Compound & Symmetry & Case & Method & Mean distance from Al to 3 O neighbours (for the defect's Al, 80-site cell, one k-point) [Å] \\
\hline
cubic Sc2O3 & Ia-3 & Al on Sc's site next to Zr on Sc's site, charge -1, C1 symmetry & HSE06 at r2SCAN's lattice & 1.929 \\